Simulation summary

magnesium monoxide, pair made of boron incorporated on the magnesium sublattice and boron incorporated on the magnesium sublattice (BMg–BMg), charge +2, Ci symmetry, local vibrational mode: the 3rd highest of 8, shared by the defect's B and B by HSE06 at r²SCAN's lattice (remark: its lab check passed, but had no case like this) -> harmonic vibrational frequency 1152 1/cm
amorphous In-Ga-Zn-O (In:Ga:Zn = 2:3:1), In atom (bonded to 6 O; 3.30 Å from the defect) at an O vacancy with one H 5.5 Å away (charge +1; as H on metal; the missing O was bonded to 1 In and 2 Ga; the metals nearest to the vacant site are Ga at 1.8 Å, Ga at 2.1 Å, In at 2.3 Å, Ga at 2.8 Å and Ga at 3.3 Å) by LAK on r²SCAN geometries (remark: such values missed their lab check, which had only other elements; a learned potential made the glass) -> ¹¹⁵In NMR quadrupolar coupling parameter C_Q -244 MHz
a-InGaO (In:Ga = 1:5), Ga atom (bonded to 4 O; 3.95 Å from the defect) at an O vacancy (charge +2; the missing O was bonded to 2 In and 2 Ga; nearest metals Ga at 1.7 Å, Ga at 2.2 Å, In at 2.5 Å, In at 2.9 Å and Ga at 3.1 Å) by HSE06 on r²SCAN geometries (remark: such values missed their lab check; a learned potential made the glass; includes a lasting rearrangement of the glass) -> ⁷¹Ga NMR quadrupolar coupling parameter C_Q 25.8 MHz
low-cristobalite SiO₂(101) carrying 4.9 single (Q³) SiOH groups per 100 Å², reaction O-W(NtBu)2(NMe2)* + NH3 → O-W(NtBu)(NH2)(NHtBu)(NMe2)* (addition across a double bond; following O-H* + W(NtBu)2(NMe2)2 → O-W(NtBu)2(NMe2)* + HNMe2; the grafted W is bonded to one O of the surface), simulation box cross-sectional area: 1.63 nm2 by transition-state theory on r²SCAN+rVV10 (remark: not checked against measurements) -> log10 of the reaction rate per free site (s⁻¹) from the gas phase at 1 Torr and 100 °C -8.7, log10 of the reaction rate per free site (s⁻¹) from the gas phase at 1 Torr and 200 °C -6.5, log10 of the reaction rate per free site (s⁻¹) from the gas phase at 1 Torr and 300 °C -5.0, log10 of the reaction rate per free site (s⁻¹) from the gas phase at 1 Torr and 400 °C -3.9
zinc monoxide, pair made of silver incorporated on the zinc sublattice and fluorine incorporated on the oxygen sublattice (AgZn–FO), spin-1/2 center with charge +1, near-Cs symmetry by r²SCAN on HSE06 geometries -> total spin population on the Ag atoms 0.36 electrons, total spin population on the F atoms 0.00 electrons, total spin population on the O atoms 0.59 electrons, total spin population on the Zn atoms 0.05 electrons
gas-phase silylation Ti(N(CH3)2)2Cl2 + Si2H6 → Ti(N(CH3)2)(SiH3)Cl2 + SiH3N(CH3)2 by transition-state theory with Eckart tunneling on PW6B95-D3(BJ)//ωB97X-D3(BJ) (remark: not checked against measurements) -> decadic logarithm of the reaction rate constant in cm³ per molecule per second at 100 °C in the high-pressure limit -29.2, decadic logarithm of the reaction rate constant in cm³ per molecule per second at 200 °C in the high-pressure limit -26.5, decadic logarithm of the reaction rate constant in cm³ per molecule per second at 300 °C in the high-pressure limit -24.7, decadic logarithm of the reaction rate constant in cm³ per molecule per second at 400 °C in the high-pressure limit -23.4
Si₂₈B₆P₄O₇₅ glass (a borophosphosilicate with Si, B and P in the atomic proportions 14:3:2), reaction P=O + HCl → P(Cl)-OH of one molecule with one P=O bond, arithmetic mean across 3 typical bonds by PBE0-D3(BJ) on r²SCAN+rVV10 geometries (remark: the same calculation in r2SCAN+rVV10 missed its lab check on reaction energies; the glass is a bond-switching model; many such bonds gave no path; at some sites it includes a lasting rearrangement of the glass) -> reaction energy ΔE referenced to the isolated molecule and the bare glass, negative if favorable 0.78 eV
isolated In adatom on the clean p(2×2) buckled-dimer Si(100) surface by transition-state theory on PBEsol with r²SCAN+rVV10's prefactor (remark: the same calculation in r2SCAN+rVV10 missed its lab check on barriers; the search for paths was incomplete; a saddle lies slightly off the traced path) -> single-path hopping rate in the second most favourable direction at 25 °C 340000 s⁻¹, single-path hopping rate in the second most favourable direction at 100 °C 8.1e+06 s⁻¹, single-path hopping rate in the second most favourable direction at 250 °C 3.1e+08 s⁻¹, single-path hopping rate in the second most favourable direction at 400 °C 2.3e+09 s⁻¹